First-principles data

crystal, symmetry, system, method, calculated bandgap energy [eV]
In2GaAlP2As2, #6, Pm atomic arrangement with 46% mixed pairs, HSE06@PBE, 1.01